First-principles data

Q: What does r2SCAN meta-GGA give for CaPdZn₃ intermetallic [Cmcm]?
A: The electrons per atom (filled shells, Pd 4d) is 9.6, the band centre from the Fermi level (filled shells, Pd 4d) is -3.32 eV, the electrons per atom (filled shells, Zn 3d) is 10 and the band centre from the Fermi level (filled shells, Zn 3d) is -7.49 eV.

Task: estimate the r2SCAN meta-GGA result for Ruddlesden-Popper SrLa2Al2O7 [I4/mmm].
Answer: electrons per atom (filled shells, La 5d) 1.2, band centre from the valence band top (filled shells, La 5d) -2.29 eV, electrons per atom (filled shells, La 4f) 0.2, band centre from the valence band top (filled shells, La 4f) -1.51 eV, electrons per atom (filled shells, Al 3p) 0.7 and band centre from the valence band top (filled shells, Al 3p) -3.71 eV